First-principles data

Calculations on WC in P-6m2 (WC-type structure, under a constant hydrostatic tension of 2 GPa, in tension along [2-1-10], other stresses relaxed, stress and strain counted from the hydrostatic state) with r2SCAN yield a lateral strain normal to both the tensile axis and [0001] at 30% elongation of -11.1 %.

With r2SCAN, we obtain for lithium fluoride (LiF) in Fm$\bar{3}$m (in tension along [110], other stresses relaxed) a [001] lateral strain at a longitudinal tensile strain of 1% of -0.3 %, a [001] lateral strain at a longitudinal tensile strain of 2.5% of -0.8 %, a [001] lateral strain at a longitudinal tensile strain of 5% of -1.6 %, a [001] lateral strain at a longitudinal tensile strain of 7.5% of -2.4 %, a [001] lateral strain at a longitudinal tensile strain of 10% of -3.1 % and a [001] lateral strain at a longitudinal tensile strain of 12.5% of -3.8 %.

Calculations on ZrC in Fm-3m (in tension along [110], other stresses relaxed) with r2SCAN (remark: past the first instability in r2SCAN) yield a lateral strain normal to both the tensile axis and [001] at 30% elongation of -3.0 %, a lateral strain normal to both the tensile axis and [001] at 32.5% elongation of -3.3 %, a lateral strain normal to both the tensile axis and [001] at 35% elongation of -3.8 % and a lateral strain normal to both the tensile axis and [001] at 37.5% elongation of -4.7 %.

With r2SCAN, we obtain for ruthenium (Ru) in Fm$\bar{3}$m (in compression along [110], other stresses relaxed) a lateral strain ε$_{lat}$ normal to the plane containing the load axis and [001] at 0.8% longitudinal compressive strain of 0.0 %, a lateral strain ε$_{lat}$ normal to the plane containing the load axis and [001] at 2% longitudinal compressive strain of 0.0 %, a lateral strain ε$_{lat}$ normal to the plane containing the load axis and [001] at 4% longitudinal compressive strain of -0.1 % and a lateral strain ε$_{lat}$ normal to the plane containing the load axis and [001] at 6% longitudinal compressive strain of -0.1 %.

With r2SCAN, we obtain for copper(I) iodide (CuI) in F$\bar{4}$3m (in tension along [100], other stresses relaxed) (remark: past the first instability in r2SCAN) a [010] lateral strain at a longitudinal tensile strain of 45% of -9.8 %, a [010] lateral strain at a longitudinal tensile strain of 47.5% of -10.0 %, a [010] lateral strain at a longitudinal tensile strain of 50% of -10.1 %, a [010] lateral strain at a longitudinal tensile strain of 52.5% of -10.1 %, a [010] lateral strain at a longitudinal tensile strain of 55% of -10.2 % and a [010] lateral strain at a longitudinal tensile strain of 57.5% of -10.3 %.

With r2SCAN, we obtain for germanium telluride (GeTe) in R3m (polar rhombohedral structure, in compression along [10-10], other stresses relaxed) (remark: past the first instability in r2SCAN) a transverse strain along [$\bar{1}$2$\bar{1}$0] at 20% compressive strain of 8.2 %, a transverse strain along [$\bar{1}$2$\bar{1}$0] at 21% compressive strain of 9.6 %, a transverse strain along [$\bar{1}$2$\bar{1}$0] at 21.7% compressive strain of 10.6 %, a transverse strain along [$\bar{1}$2$\bar{1}$0] at 22% compressive strain of 11.2 %, a transverse strain along [$\bar{1}$2$\bar{1}$0] at 22.5% compressive strain of 12.3 % and a transverse strain along [$\bar{1}$2$\bar{1}$0] at 23% compressive strain of 13.5 %.

With r2SCAN, we obtain for BeSe in F-43m (in tension along [100], other stresses relaxed) (remark: past the first instability in r2SCAN) a lateral strain normal to both the tensile axis and [010] at 30% elongation of -3.8 %, a lateral strain normal to both the tensile axis and [010] at 32.5% elongation of -3.8 %, a lateral strain normal to both the tensile axis and [010] at 35% elongation of -3.8 %, a lateral strain normal to both the tensile axis and [010] at 37.5% elongation of -3.7 %, a lateral strain normal to both the tensile axis and [010] at 40% elongation of -3.5 % and a lateral strain normal to both the tensile axis and [010] at 42.5% elongation of -3.4 %.

With r²SCAN+rVV10, we obtain for tungsten disulfide (WS$_2$) in P6$_3$/mmc (2H polytype, in tension along [2-1-10], other stresses relaxed) a lateral strain normal to both the tensile axis and [0001] at 15% elongation of -4.6 %.

With r2SCAN, we obtain for silicon carbide (SiC) in F$\bar{4}$3m (under a constant hydrostatic pressure of 4 GPa, in tension along [100], other stresses relaxed, stress and strain counted from the hydrostatic state) a [010] lateral strain at a longitudinal tensile strain of 15% of -2.4 %, a [010] lateral strain at a longitudinal tensile strain of 17.5% of -2.5 %, a [010] lateral strain at a longitudinal tensile strain of 20% of -2.6 %, a [010] lateral strain at a longitudinal tensile strain of 22.5% of -2.6 %, a [010] lateral strain at a longitudinal tensile strain of 25% of -2.5 % and a [010] lateral strain at a longitudinal tensile strain of 27.5% of -2.4 %.

Calculations on nickel (Ni) in Fm$\bar{3}$m (in tension along [100], other stresses relaxed) with PBEsol (remark: past the first instability in PBEsol) yield a lateral strain normal to both the tensile axis and [010] at 15% elongation of -3.8 %, a lateral strain normal to both the tensile axis and [010] at 17.5% elongation of -4.3 %, a lateral strain normal to both the tensile axis and [010] at 20% elongation of -4.8 %, a lateral strain normal to both the tensile axis and [010] at 22.5% elongation of -5.1 %, a lateral strain normal to both the tensile axis and [010] at 25% elongation of -5.4 % and a lateral strain normal to both the tensile axis and [010] at 27.5% elongation of -5.7 %.

Calculations on an ordered alloy with Ru substituting for 1 of 16 Mo atoms in molybdenum (Mo) in Im$\bar{3}$m (neutral Mo15Ru cell of symmetry Pm-3m, in tension along [100], other stresses relaxed) with r2SCAN yield a lateral strain normal to both the tensile axis and [010] at 12.5% elongation of -3.5 %, a lateral strain normal to both the tensile axis and [010] at 13.8% elongation of -4.0 % and a lateral strain normal to both the tensile axis and [010] at 15% elongation of -4.5 %.

Calculations on zirconium nitride (ZrN) in Fm$\bar{3}$m (under a constant hydrostatic tension of 2 GPa, in tension along [111], other stresses relaxed, stress and strain counted from the hydrostatic state) with r2SCAN (remark: past the first instability in r2SCAN) yield a [1$\bar{1}$0] lateral strain at a longitudinal tensile strain of 35% of -3.9 %, a [1$\bar{1}$0] lateral strain at a longitudinal tensile strain of 37.5% of -3.8 %, a [1$\bar{1}$0] lateral strain at a longitudinal tensile strain of 40% of -3.7 %, a [1$\bar{1}$0] lateral strain at a longitudinal tensile strain of 42.5% of -3.8 %, a [1$\bar{1}$0] lateral strain at a longitudinal tensile strain of 45% of -3.8 % and a [1$\bar{1}$0] lateral strain at a longitudinal tensile strain of 47.5% of -4.0 %.

With r2SCAN, we obtain for CdSe in F-43m (in tension along [111], other stresses relaxed) a lateral strain normal to both the tensile axis and [1$\bar{1}$0] at 15% elongation of -3.3 %, a lateral strain normal to both the tensile axis and [1$\bar{1}$0] at 16.4% elongation of -3.3 %, a lateral strain normal to both the tensile axis and [1$\bar{1}$0] at 17.5% elongation of -3.3 %, a lateral strain normal to both the tensile axis and [1$\bar{1}$0] at 18.1% elongation of -3.1 %, a lateral strain normal to both the tensile axis and [1$\bar{1}$0] at 18.8% elongation of -3.0 % and a lateral strain normal to both the tensile axis and [1$\bar{1}$0] at 20% elongation of -2.6 %.

Calculations on IrSi in Pnma (MnP-type structure, axes b < a < c, in tension along [010], other stresses relaxed) with r2SCAN yield a lateral strain normal to both the tensile axis and [100] at 1% elongation of -0.5 %, a lateral strain normal to both the tensile axis and [100] at 2.5% elongation of -1.2 %, a lateral strain normal to both the tensile axis and [100] at 5% elongation of -2.3 %, a lateral strain normal to both the tensile axis and [100] at 7.5% elongation of -3.4 %, a lateral strain normal to both the tensile axis and [100] at 10% elongation of -4.5 % and a lateral strain normal to both the tensile axis and [100] at 12.5% elongation of -5.7 %.

With r2SCAN, we obtain for ScN in Fm-3m (in tension along [100], other stresses relaxed) (remark: past the first instability in r2SCAN) a [010] lateral strain at a longitudinal tensile strain of 20% of -2.8 %, a [010] lateral strain at a longitudinal tensile strain of 22.5% of -3.0 % and a [010] lateral strain at a longitudinal tensile strain of 25% of -3.1 %.

With r2SCAN, we obtain for titanium aluminide (TiAl) in P4/mmm (L10 structure, in compression along [100], other stresses relaxed) (remark: run without spin, though a magnetic state lies lower at the highest stress) a lateral strain ε$_{lat}$ normal to the plane containing the load axis and [010] at 12% longitudinal compressive strain of 5.7 %, a lateral strain ε$_{lat}$ normal to the plane containing the load axis and [010] at 14% longitudinal compressive strain of 7.2 % and a lateral strain ε$_{lat}$ normal to the plane containing the load axis and [010] at 16% longitudinal compressive strain of 8.7 %.

Calculations on Ni3Sn4 in C2/m (Ni3Sn4-type structure, axes b < c < a, β = 105°, in tension along [100], other stresses relaxed) with r2SCAN yield a [010] lateral strain at a longitudinal tensile strain of 1% of -0.3 %, a [010] lateral strain at a longitudinal tensile strain of 2.5% of -0.8 %, a [010] lateral strain at a longitudinal tensile strain of 5% of -1.7 %, a [010] lateral strain at a longitudinal tensile strain of 7.5% of -2.6 %, a [010] lateral strain at a longitudinal tensile strain of 10% of -3.7 % and a [010] lateral strain at a longitudinal tensile strain of 12.5% of -4.9 %.

With r2SCAN, we obtain for an ordered alloy with Sc substituting for 1 of 16 Cu atoms in copper (Cu) in Fm$\bar{3}$m (neutral Cu15Sc cell of symmetry Im-3m, in tension along [110], other stresses relaxed) a lateral strain normal to both the tensile axis and [001] at 7.5% elongation of 2.1 % and a lateral strain normal to both the tensile axis and [001] at 10% elongation of 4.1 %.

Calculations on AlAs in F-43m (under a constant hydrostatic tension of 2 GPa, in tension along [100], other stresses relaxed, stress and strain counted from the hydrostatic state) with r2SCAN yield a lateral strain normal to both the tensile axis and [010] at 1% elongation of -0.3 %, a lateral strain normal to both the tensile axis and [010] at 2.5% elongation of -0.7 %, a lateral strain normal to both the tensile axis and [010] at 5% elongation of -1.4 %, a lateral strain normal to both the tensile axis and [010] at 7.5% elongation of -1.9 %, a lateral strain normal to both the tensile axis and [010] at 10% elongation of -2.5 % and a lateral strain normal to both the tensile axis and [010] at 12.5% elongation of -2.8 %.

Calculations on boron arsenide (BAs) in F$\bar{4}$3m (in compression along [111], other stresses relaxed) with r2SCAN yield a transverse strain along [1$\bar{1}$0] at 0.8% compressive strain of 0.1 %, a transverse strain along [1$\bar{1}$0] at 2% compressive strain of 0.2 %, a transverse strain along [1$\bar{1}$0] at 4% compressive strain of 0.4 %, a transverse strain along [1$\bar{1}$0] at 6% compressive strain of 0.7 %, a transverse strain along [1$\bar{1}$0] at 8% compressive strain of 1.0 % and a transverse strain along [1$\bar{1}$0] at 10% compressive strain of 1.4 %.

With r2SCAN, we obtain for Ru$_2$Al$_3$ in I4/mmm (Os2Al3-type structure, in tension along [110], other stresses relaxed) a [001] lateral strain at a longitudinal tensile strain of 1% of -0.3 %, a [001] lateral strain at a longitudinal tensile strain of 2.5% of -0.7 %, a [001] lateral strain at a longitudinal tensile strain of 5% of -1.3 % and a [001] lateral strain at a longitudinal tensile strain of 7.5% of -1.7 %.

With r2SCAN, we obtain for NbN in Fm-3m (in tension along [210], other stresses relaxed) (remark: in r2SCAN the structure is unstable, or nearly so, even before it's strained) a [001] lateral strain at a longitudinal tensile strain of 6.9% of -1.0 % and a [001] lateral strain at a longitudinal tensile strain of 7.5% of -1.1 %.

Calculations on niobium carbide (NbC) in Fm$\bar{3}$m (in tension along [110], other stresses relaxed) with r2SCAN yield a lateral strain normal to both the tensile axis and [001] at 1% elongation of -0.3 %, a lateral strain normal to both the tensile axis and [001] at 2.5% elongation of -0.8 %, a lateral strain normal to both the tensile axis and [001] at 5% elongation of -1.6 % and a lateral strain normal to both the tensile axis and [001] at 7.5% elongation of -2.2 %.